Relaxed structures from a DFT study of these cases:
- an O vacancy with added F near the interface of amorphous HfO2 on amorphous Al2O3
- an O vacancy near the interface of amorphous HfO2 on amorphous Al2O3

They can include metastable forms and reference structures, such as a clean host or a free molecule. Learned potentials proposed many of the starting structures, and made any amorphous part.

A periodic cell (Al52FHf40O158, charge -1), relaxed in r2SCAN:
251
Lattice="11 0 0 0 11 0 0 0 23.3476" pbc="T T T"
Al 7.74 5.721 0.043
O 0.788 4.594 0.115
Hf 10.981 6.63 0.22
O 2.451 0.421 0.311
Hf 4.796 2.293 0.51
O 3.896 5.547 0.514
Hf 1.325 9.74 0.511
O 9.745 3.029 0.577
O 6.951 7.226 0.651
Hf 8.206 1.804 0.817
Hf 4.569 10.074 0.997
O 9.776 8.036 1.209
Hf 7.974 8.923 1.161
O 1.353 7.794 1.395
O 4.419 7.879 1.368
O 8.502 10.937 1.437
O 1.148 2.095 1.696
O 7.464 5.032 1.69
Hf 5.428 5.871 1.905
O 4.398 1.012 1.973
O 5.076 3.745 2.025
O 6.231 9.801 2.041
O 10.184 5.623 2.057
Hf 0.082 3.843 2.189
O 2.946 9.91 2.192
O 0.485 10.148 2.295
O 7.026 1.77 2.574
Hf 2.388 0.856 2.766
Hf 10.817 8.343 3.023
O 1.666 4.536 3.055
Hf 3.048 7.996 3.072
O 8.47 9.097 3.204
O 3.924 6.214 3.26
Hf 8.488 5.286 3.426
Hf 7.391 10.938 3.482
O 9.612 3.503 3.57
O 6.577 6.584 3.626
Hf 5.416 2.779 3.804
O 1.394 7.312 3.948
O 3.598 1.892 4.13
O 9.546 6.993 4.146
O 7.166 3.929 4.312
O 9.081 0.62 4.394
O 4.039 8.998 4.369
O 1.371 0.857 4.46
Hf 2.634 5.166 4.622
O 4.6 4.391 4.799
Hf 7.708 7.986 4.789
O 10.899 9.168 4.886
O 6.545 1.508 5.088
Hf 8.492 2.505 5.068
O 6.831 9.867 5.163
Hf 10.832 0.069 5.447
O 1.907 3.47 5.517
Hf 5.741 5.842 5.717
O 7.832 5.98 5.661
Hf 10.659 7.165 6.043
O 4.201 0.136 6.134
Hf 2.711 1.602 6.113
O 10.126 5.021 6.057
O 1.444 5.955 6.131
O 3.942 6.934 6.073
O 10.316 2.054 6.189
Hf 4.684 9.089 6.216
O 6.284 7.814 6.342
O 8.935 8.474 6.258
O 1.45 10.998 6.827
O 4.399 2.661 6.909
O 8.098 3.13 6.919
Hf 0.704 4.11 7.039
Hf 5.683 1.141 7.173
F 3.455 4.878 7.224
O 1.008 8.172 7.3
Hf 8.489 5.064 7.443
Hf 7.851 9.717 7.377
O 9.926 10.581 7.357
O 7.753 0.723 7.456
O 6.248 5.061 7.481
Hf 2.62 6.888 7.731
O 1.657 2.415 7.829
O 9.732 6.773 7.841
O 5.83 10.104 7.816
O 3.592 8.744 7.964
Hf 9.429 1.719 8.06
Hf 0.662 9.909 8.335
O 10.081 3.758 8.389
O 1.346 5.407 8.518
Hf 4.835 4.016 8.562
O 3.843 0.816 8.745
O 5.984 2.331 8.881
O 8.3 9.117 9.214
O 10.986 0.801 9.35
O 4.091 5.938 9.323
O 8.361 5.436 9.487
Hf 4.244 9.964 9.501
Hf 2.178 1.662 9.644
O 3.183 3.519 9.707
Hf 9.434 7.296 9.792
O 2.077 10.348 9.79
O 10.965 8.669 9.884
O 8.848 2.147 9.961
O 2.227 7.317 10.034
O 5.731 8.452 10.059
Hf 2.135 5.208 10.329
Hf 9.558 4.019 10.48
O 5.839 10.946 10.488
O 0.773 3.713 10.555
O 5.606 3.988 10.739
Hf 5.532 1.902 10.827
Hf 4.465 7.151 10.91
O 10.515 6.007 10.985
Hf 7.253 9.562 10.978
Hf 10.169 0.815 11.27
O 3.661 1.496 11.282
O 3.601 8.989 11.31
O 8.368 7.829 11.437
Hf 1.491 8.88 11.357
O 1.231 1.41 11.626
O 8.247 0.229 11.731
O 8.22 4.42 12.014
Al 6.486 4.743 12.014
O 3.18 5.907 12.049
O 6.106 6.48 12.016
O 10.109 2.671 12.101
O 10.931 10.079 12.102
Al 0.817 3.141 12.239
O 6.434 2.046 12.651
Al 10.703 6.25 12.744
Al 2.693 1.187 12.755
O 1.071 7.424 12.843
Al 7.463 7.316 12.925
O 6.84 9.072 12.947
O 0.591 4.746 13.097
O 2.079 10.431 13.235
Al 8.089 1.298 13.281
O 2.196 2.892 13.373
O 9.027 6.317 13.543
Al 2.685 6.589 13.636
O 4.196 0.626 13.676
O 9.786 0.703 13.681
O 6.538 4.56 13.816
Al 8.328 4.512 13.932
Al 0.294 10.639 13.862
O 3.489 8.169 14.013
Al 5.6 1.522 14.158
O 8.589 2.78 14.274
Al 3.535 9.992 14.269
O 6.99 0.444 14.489
O 4.33 5.842 14.501
Al 6.804 9.676 14.619
Al 1.486 4.058 14.677
O 6.713 7.285 14.707
O 0.83 1.172 14.889
Al 10.177 2.084 14.9
Al 4.86 7.509 15.01
Al 5.355 4.581 15.102
O 1.9 5.81 15.078
O 10.785 9.607 15.21
O 10.799 3.772 15.34
O 5.151 9.476 15.277
O 5.203 2.774 15.367
O 8.192 9.148 15.593
O 8.383 5.167 15.768
Al 8.172 7.265 15.841
O 3.017 10.764 15.799
Al 2.15 1.313 16.05
O 2.371 3.17 15.994
O 9.944 7.045 16.184
O 9.619 1.182 16.315
Al 9.289 10.383 16.333
Al 10.205 5.146 16.416
Al 0.014 8.423 16.499
O 4.272 7.343 16.68
Al 2.231 6.234 16.808
O 5.821 4.853 16.857
Al 4.306 10.282 17.01
Al 5.47 2.377 17.143
O 1.587 7.902 17.159
O 5.253 0.708 17.321
Al 7.606 4.607 17.302
O 0.679 5.483 17.347
O 7.217 2.805 17.359
O 7.325 7.147 17.446
Al 8.493 1.622 17.56
O 10.318 9.678 17.632
O 7.979 10.948 17.584
O 2.435 1.534 17.763
Al 2.507 3.372 17.787
Al 5.59 7.608 17.793
O 9.54 4.308 17.901
O 3.157 5.164 17.892
O 5.495 9.322 18.042
O 2.926 10.071 18.237
O 4.375 3.15 18.398
Al 4.871 4.955 18.429
Al 2.07 8.657 18.688
Al 6.859 10.229 18.692
O 1.127 3.54 18.948
Al 0.106 5.045 19.019
O 7.582 5.088 19.04
O 9.143 2.007 19.128
O 5.303 6.557 19.147
Al 8 6.93 19.2
Al 10.659 10.36 19.249
Al 2.656 0.527 19.276
O 9.739 6.736 19.328
O 7.674 8.83 19.465
O 0.822 0.624 19.595
Al 8.794 3.801 19.567
O 0.618 8.942 19.671
O 1.107 6.222 19.982
O 3.026 7.958 19.965
O 6.698 0.44 20.062
Al 0.946 2.317 20.213
O 2.71 2.037 20.31
O 5.33 4.42 20.264
Al 10.914 7.478 20.364
O 9.383 10.717 20.383
Al 8.269 1.25 20.527
Al 3.936 3.249 20.457
O 10.235 4.186 20.554
O 3.776 10.712 20.551
O 7.797 3.002 20.818
Al 2.662 6.374 20.805
Al 5.758 6.071 20.934
O 7.298 6.955 20.942
Al 3.976 8.963 21.11
O 2.971 4.62 21.169
Al 7.241 8.688 21.174
Al 5.312 0.331 21.251
O 5.67 9.396 21.431
O 5.044 2.26 21.474
Al 6.387 3.487 21.645
O 4.405 7.012 21.658
O 0.518 2.45 21.956
O 10.734 7.837 22.04
Al 9.462 10.524 22.138
O 8.512 1.01 22.3
Al 10.366 3.892 22.395
O 6.414 5.098 22.383
O 2.039 6.543 22.529
O 8.251 9.285 22.484
O 9.374 5.443 22.793
O 3.226 9.015 22.807
O 0.014 10.653 22.801
O 5.344 0.387 23.043
Al 2.568 4.734 22.957
Al 1.568 1.89 23.294
O 6.681 2.766 23.312
O 2.989 3.012 23.281
Al 3.568 7.23 23.264

A periodic cell (Al52FHf40O158, net moment 1 μB), relaxed in r2SCAN:
251
Lattice="11 0 0 0 11 0 0 0 23.3476" pbc="T T T"
Al 3.277 7.137 0.039
O 0.721 4.491 0.133
Hf 0.013 6.522 0.261
Hf 1.146 9.468 0.337
Hf 4.682 2.275 0.427
O 2.375 0.136 0.519
O 9.642 3.06 0.501
O 3.726 5.432 0.532
O 7.048 7.241 0.618
Hf 8.137 1.803 0.777
Hf 4.463 9.971 0.972
Hf 7.998 8.939 1.088
O 1.679 7.57 1.22
O 9.971 8.177 1.156
O 4.383 7.818 1.332
O 8.569 10.948 1.438
O 0.94 1.907 1.648
O 7.455 4.96 1.573
Hf 5.339 5.828 1.844
O 6.264 9.827 1.786
O 5.033 3.739 1.941
O 4.347 1.117 1.986
O 10.161 5.599 2.018
Hf 10.997 3.719 2.124
O 0.804 9.829 2.345
O 6.959 1.721 2.485
O 3.36 9.902 2.645
Hf 2.304 0.704 2.709
O 1.626 4.367 2.948
Hf 2.79 7.991 3.12
Hf 10.521 8.351 3.145
O 8.379 9.025 3.175
Hf 8.391 5.243 3.336
O 3.797 6.282 3.285
Hf 7.282 10.898 3.389
O 9.515 3.444 3.547
O 6.548 6.412 3.466
Hf 5.286 2.608 3.62
O 1.04 7.207 3.849
O 3.43 1.828 4.099
O 9.355 6.953 4.164
O 7.051 3.877 4.267
O 8.961 0.524 4.401
O 1.194 0.784 4.384
Hf 2.603 5.011 4.481
O 4.475 4.242 4.582
O 6.199 9.637 4.608
Hf 7.404 7.875 4.733
O 6.485 1.354 4.93
Hf 8.364 2.455 5.041
O 3.183 8.531 4.991
O 10.679 9.106 5.038
Hf 10.686 0.071 5.464
O 1.804 3.45 5.507
O 7.787 5.927 5.659
Hf 5.803 5.399 5.759
O 5.656 7.438 5.837
Hf 2.489 1.528 5.977
Hf 10.898 7.178 6.009
Hf 4.663 9.263 5.993
O 4.126 0.267 6.079
O 10.298 2.005 6.132
O 10.306 5.188 6.125
O 1.682 6.044 6.084
O 8.301 8.723 6.24
F 5.832 3.274 6.455
O 8.303 3.305 6.837
O 1.383 10.962 6.765
O 4.053 5.483 6.953
Hf 0.789 4.181 7.086
Hf 5.561 1.272 7.226
O 3.908 2.728 7.165
O 7.712 0.952 7.396
O 1.108 8.191 7.355
O 9.899 10.644 7.434
Hf 8.595 5.228 7.465
Hf 7.919 9.941 7.636
O 5.88 10.194 7.668
O 1.621 2.386 7.826
O 6.526 5.256 7.752
Hf 2.76 6.923 7.802
O 9.702 7.066 7.761
O 3.818 8.682 7.887
Hf 9.451 1.867 8.035
O 10.19 3.837 8.405
Hf 0.682 9.945 8.366
O 1.524 5.42 8.502
Hf 4.931 4.257 8.564
O 3.941 0.828 8.716
O 5.948 2.461 8.866
O 0.035 0.85 9.36
O 4.152 5.993 9.442
O 8.439 9.273 9.4
O 8.549 5.546 9.525
Hf 4.337 9.96 9.452
Hf 2.245 1.727 9.657
O 3.249 3.587 9.702
O 2.168 10.376 9.723
Hf 9.508 7.378 9.829
O 0.058 8.719 9.921
O 8.887 2.238 9.954
O 2.299 7.369 10.025
O 5.819 8.5 10.062
O 5.935 0.011 10.395
Hf 2.21 5.262 10.394
Hf 9.646 4.079 10.511
O 0.858 3.74 10.556
Hf 5.583 1.979 10.803
O 5.675 4.063 10.762
O 10.647 6.071 10.989
Hf 4.561 7.221 10.993
Hf 7.297 9.631 11.077
Hf 10.22 0.855 11.267
O 3.726 1.527 11.261
O 3.684 9.061 11.295
Hf 1.565 8.937 11.385
O 8.452 7.885 11.491
O 1.306 1.436 11.605
O 8.29 0.303 11.75
O 8.299 4.469 12.029
Al 6.565 4.787 12.045
O 10.188 2.703 12.108
O 3.249 5.958 12.074
O 6.196 6.535 12.055
O 10.988 10.131 12.102
Al 0.894 3.163 12.242
O 6.477 2.092 12.644
Al 2.761 1.208 12.743
Al 10.788 6.293 12.757
O 1.151 7.477 12.856
Al 7.558 7.352 12.977
O 6.894 9.107 13.008
O 0.686 4.783 13.082
O 2.135 10.451 13.218
Al 8.136 1.351 13.298
O 2.264 2.908 13.373
O 9.119 6.34 13.56
O 4.261 0.642 13.651
O 9.824 0.734 13.692
Al 2.755 6.62 13.668
O 6.607 4.597 13.835
Al 0.335 10.675 13.871
Al 8.398 4.555 13.964
O 3.579 8.2 13.987
Al 5.641 1.569 14.149
O 8.643 2.819 14.28
Al 3.598 10.019 14.259
O 7.032 0.499 14.502
O 4.386 5.873 14.502
Al 1.539 4.088 14.68
O 6.779 7.296 14.738
Al 6.849 9.739 14.667
O 0.873 1.202 14.88
Al 10.223 2.115 14.909
Al 4.928 7.536 15.025
Al 5.41 4.614 15.113
O 1.952 5.838 15.089
O 10.828 9.634 15.21
O 10.841 3.814 15.329
O 5.197 9.505 15.292
O 5.237 2.809 15.363
O 8.23 9.185 15.623
O 8.427 5.195 15.789
O 3.066 10.797 15.774
Al 8.206 7.309 15.899
Al 2.195 1.336 16.037
O 2.411 3.193 15.991
O 9.977 7.074 16.212
O 9.657 1.213 16.326
Al 9.335 10.415 16.348
Al 10.243 5.179 16.429
Al 0.057 8.447 16.498
O 4.311 7.357 16.683
Al 2.271 6.253 16.825
O 5.85 4.884 16.872
Al 4.34 10.304 16.999
Al 5.505 2.401 17.138
O 1.621 7.917 17.153
O 5.295 0.729 17.312
Al 7.634 4.655 17.321
O 7.249 2.844 17.354
O 0.718 5.5 17.357
O 7.353 7.169 17.486
Al 8.514 1.65 17.56
O 10.348 9.683 17.631
O 8.017 10.971 17.607
O 2.472 1.54 17.747
Al 2.535 3.38 17.782
Al 5.61 7.628 17.82
O 9.581 4.372 17.93
O 3.187 5.176 17.911
O 5.519 9.345 18.029
O 2.953 10.064 18.2
O 4.401 3.159 18.397
Al 4.902 4.978 18.448
Al 2.108 8.653 18.689
Al 6.87 10.25 18.693
O 1.156 3.536 18.942
Al 0.146 5.038 19.029
O 9.136 2.043 19.133
O 7.606 5.12 19.062
Al 2.67 0.498 19.248
O 5.319 6.583 19.176
Al 10.681 10.36 19.237
Al 7.994 6.965 19.274
O 0.84 0.621 19.547
O 9.713 6.88 19.515
O 7.633 8.853 19.507
Al 8.806 3.833 19.578
O 0.672 8.977 19.687
O 3.047 7.903 19.942
O 1.1 6.244 19.973
O 6.686 0.422 20.083
Al 0.977 2.294 20.186
O 2.732 1.988 20.28
O 5.333 4.434 20.259
Al 3.957 3.208 20.382
O 9.43 10.759 20.385
Al 8.251 1.269 20.517
O 10.25 4.227 20.539
Al 10.991 7.548 20.471
O 3.749 10.634 20.546
O 7.82 3.035 20.845
Al 2.671 6.3 20.792
Al 5.701 6.089 20.985
O 7.249 6.97 21.006
O 2.964 4.523 21.129
Al 3.952 8.877 21.15
Al 5.261 0.301 21.247
Al 7.222 8.709 21.212
O 5.051 2.233 21.4
O 5.636 9.365 21.537
Al 6.366 3.484 21.627
O 4.299 6.957 21.724
O 0.449 2.397 21.894
Al 9.51 10.605 22.134
O 0.048 8.084 22.188
O 8.449 0.994 22.284
Al 10.349 3.86 22.339
O 6.363 5.089 22.401
O 1.911 6.343 22.44
O 8.358 9.288 22.437
O 9.41 5.53 22.72
O 3.068 8.939 22.785
Al 2.482 4.546 22.906
O 0.05 10.935 22.879
O 5.133 0.379 23.026
O 2.804 2.777 23.225
Al 1.318 1.53 23.258
O 6.602 2.717 23.266
Al 7.74 5.725 23.324

A periodic cell (Al52FHf40O158, net moment 1 μB), relaxed in r2SCAN:
251
Lattice="11 0 0 0 11 0 0 0 23.3476" pbc="T T T"
Al 7.786 5.744 0.029
O 0.758 4.517 0.133
Hf 0.048 6.552 0.218
Hf 1.194 9.51 0.312
O 2.417 0.175 0.5
Hf 4.701 2.322 0.473
O 9.67 3.087 0.525
O 3.792 5.443 0.482
O 7.129 7.275 0.649
Hf 8.162 1.845 0.819
Hf 4.548 10.013 0.935
O 1.745 7.588 1.147
O 10.076 8.231 1.135
Hf 8.096 8.959 1.106
O 4.439 7.827 1.268
O 8.589 10.991 1.467
O 1.005 1.945 1.685
O 7.476 5.024 1.66
Hf 5.37 5.835 1.83
O 6.32 9.822 1.822
O 4.387 1.135 1.99
O 5.056 3.773 2.013
O 10.233 5.677 2.028
Hf 0.068 3.784 2.141
O 0.909 9.819 2.326
O 7.035 1.768 2.612
O 3.433 9.917 2.585
Hf 2.37 0.721 2.75
Hf 2.921 7.955 2.916
O 1.664 4.407 3.01
Hf 10.737 8.251 3.126
O 3.879 6.241 3.199
O 8.498 9.038 3.166
Hf 8.422 5.247 3.426
Hf 7.361 10.899 3.396
O 9.552 3.492 3.546
O 6.519 6.52 3.59
Hf 5.318 2.709 3.742
O 1.291 7.112 3.729
O 3.521 1.842 4.15
O 9.481 6.942 4.189
O 7.08 3.917 4.33
O 1.289 0.813 4.435
O 8.993 0.524 4.456
Hf 2.564 5.182 4.559
O 4.511 4.358 4.729
Hf 7.588 7.962 4.747
O 3.354 8.725 4.756
O 6.427 9.707 4.776
O 10.908 9.112 4.922
O 6.479 1.483 5.109
Hf 8.411 2.454 5.052
Hf 10.796 0.052 5.478
O 1.875 3.494 5.525
O 7.791 5.953 5.64
Hf 5.726 5.738 5.651
O 3.845 6.92 5.922
O 4.177 0.122 6.102
Hf 2.668 1.602 6.095
O 10.089 5.077 6.141
O 1.386 6.002 6.1
Hf 10.562 7.172 6.118
O 10.265 2.025 6.168
O 8.8 8.605 6.166
Hf 4.691 9.118 6.192
O 6.189 7.731 6.277
O 1.418 -0.001 6.839
O 4.352 2.665 6.916
O 8.081 3.132 6.899
Hf 0.684 4.126 7.042
Hf 5.653 1.15 7.166
F 3.524 4.978 7.172
O 0.951 8.169 7.349
O 9.915 10.575 7.421
O 7.742 0.731 7.455
O 6.238 5.041 7.464
Hf 8.436 5.061 7.468
Hf 7.907 9.733 7.521
Hf 2.57 6.918 7.71
O 1.622 2.424 7.825
O 9.557 6.904 7.848
O 5.868 10.087 7.753
O 3.641 8.714 7.948
Hf 9.418 1.739 8.069
O 10.058 3.762 8.394
Hf 0.658 9.924 8.38
O 1.348 5.415 8.495
Hf 4.821 4.021 8.568
O 3.833 0.78 8.697
O 5.967 2.338 8.877
O 4.097 5.932 9.337
O 8.351 9.194 9.331
O 10.992 0.815 9.365
O 8.366 5.439 9.511
Hf 4.252 9.951 9.504
Hf 2.19 1.663 9.627
O 3.165 3.53 9.681
O 2.093 10.346 9.801
Hf 9.423 7.304 9.858
O 10.964 8.673 9.92
O 8.833 2.15 9.972
O 2.216 7.327 9.998
O 5.758 8.459 10.059
Hf 2.144 5.234 10.326
Hf 9.563 4.017 10.501
O 5.85 10.953 10.455
O 0.77 3.749 10.56
O 5.613 3.994 10.749
Hf 5.579 1.913 10.841
Hf 4.502 7.142 10.91
O 10.518 6.02 11.007
Hf 7.241 9.59 11.052
O 3.696 1.51 11.248
Hf 10.18 0.818 11.288
O 3.617 8.975 11.3
Hf 1.501 8.88 11.377
O 8.36 7.841 11.479
O 1.26 1.428 11.607
O 8.247 0.25 11.766
O 8.234 4.423 12.033
Al 6.499 4.737 12.037
O 3.185 5.93 12.04
O 6.121 6.48 12.034
O 10.13 2.673 12.104
O 10.953 10.096 12.118
Al 0.84 3.152 12.236
Al 2.727 1.202 12.731
O 6.461 2.076 12.669
Al 10.72 6.254 12.768
O 1.087 7.432 12.85
Al 7.467 7.313 12.969
O 6.83 9.078 12.992
O 0.609 4.751 13.105
O 2.106 10.451 13.23
Al 8.114 1.325 13.312
O 2.223 2.901 13.365
O 4.239 0.633 13.637
O 9.045 6.32 13.559
Al 2.715 6.603 13.643
O 9.808 0.721 13.694
O 6.557 4.569 13.839
Al 0.32 10.662 13.88
Al 8.347 4.529 13.963
O 3.517 8.188 14.012
Al 5.617 1.546 14.167
O 8.617 2.799 14.294
Al 3.565 10.013 14.259
O 7.006 0.47 14.511
O 4.351 5.855 14.497
Al 1.506 4.079 14.677
O 6.733 7.285 14.738
Al 6.82 9.706 14.654
O 0.853 1.194 14.896
Al 10.205 2.105 14.919
Al 4.879 7.52 15.022
Al 5.37 4.596 15.123
O 1.924 5.828 15.078
O 10.807 9.626 15.219
O 5.167 9.492 15.296
O 5.215 2.782 15.391
O 10.822 3.793 15.355
O 8.209 9.169 15.612
O 8.407 5.187 15.791
O 3.072 10.82 15.777
Al 8.19 7.289 15.878
Al 2.184 1.347 16.039
O 2.4 3.2 15.989
O 9.963 7.064 16.205
O 9.645 1.203 16.334
Al 10.236 5.174 16.43
Al 9.308 10.404 16.351
Al 0.037 8.44 16.505
O 4.281 7.337 16.687
Al 2.274 6.255 16.81
O 5.838 4.884 16.874
Al 4.336 10.305 16.998
O 1.61 7.917 17.147
Al 5.505 2.388 17.163
Al 7.623 4.658 17.326
O 0.722 5.495 17.348
O 5.31 0.713 17.375
O 7.243 2.847 17.364
O 7.344 7.173 17.477
Al 8.51 1.652 17.569
O 10.328 9.682 17.638
O 8.002 10.977 17.604
O 2.493 1.556 17.747
Al 2.532 3.393 17.781
Al 5.598 7.621 17.807
O 9.584 4.382 17.941
O 3.187 5.176 17.911
O 5.501 9.332 18.029
O 2.948 10.077 18.196
O 4.415 3.167 18.423
Al 4.905 4.982 18.454
Al 2.108 8.663 18.674
Al 6.834 10.281 18.682
O 1.162 3.536 18.95
Al 0.154 5.038 19.019
O 9.125 2.064 19.14
O 7.608 5.137 19.065
Al 2.69 0.513 19.245
O 5.319 6.584 19.173
Al 10.684 10.381 19.234
Al 7.995 6.998 19.259
O 0.856 0.635 19.549
O 9.714 6.907 19.495
O 7.624 8.891 19.501
Al 8.812 3.856 19.59
O 0.681 8.998 19.674
O 1.11 6.261 19.943
O 3.062 7.927 19.927
O 6.7 0.45 20.092
Al 1.004 2.302 20.202
O 2.756 1.994 20.292
O 5.366 4.449 20.286
Al 3.988 3.215 20.384
Al -0.001 7.564 20.44
O 9.447 10.796 20.397
Al 8.261 1.296 20.535
O 10.263 4.247 20.548
O 3.799 10.659 20.528
Al 2.689 6.312 20.745
O 7.842 3.064 20.877
Al 5.74 6.105 20.981
O 7.269 7.005 20.994
O 2.981 4.537 21.096
Al 3.986 8.906 21.122
Al 7.247 8.744 21.215
Al 5.29 0.343 21.259
O 5.079 2.265 21.427
O 5.661 9.395 21.575
Al 6.389 3.517 21.662
O 4.335 6.981 21.692
O 0.479 2.418 21.911
Al 9.53 10.647 22.144
O 0.071 8.088 22.151
O 8.463 1.031 22.314
Al 10.371 3.872 22.349
O 6.408 5.131 22.435
O 1.952 6.353 22.402
O 8.39 9.32 22.444
O 9.434 5.539 22.737
O 3.112 8.97 22.753
Al 2.514 4.572 22.876
O 0.066 10.964 22.895
O 5.213 0.441 23.039
O 2.836 2.816 23.23
Al 1.36 1.571 23.287
O 6.626 2.774 23.326
Al 3.34 7.153 23.305
